DFT results

With r2SCAN-D4//ωB97X-D3(BJ), we obtain for the gas-phase DEA channel Ti(NH2)3 + e⁻ → Ti(NH2)2 + NH2⁻ (remark: not checked against measurements) a thermochemical threshold energy at 0 K of 3.48 eV.